Simulation summary

H_i defect in amorphous Sn-Zn oxide, cation ratio Sn:Zn = 1:1 / r²SCAN (remark: a learned potential made the glass; not checked against measurements; the RPA puts such levels lower in energy; some of its traps are shallow in r2SCAN, and may ionise in a larger cell) / standard deviation over samples of the transition level (+1/-1, between each charge's most stable site) 0.20 eV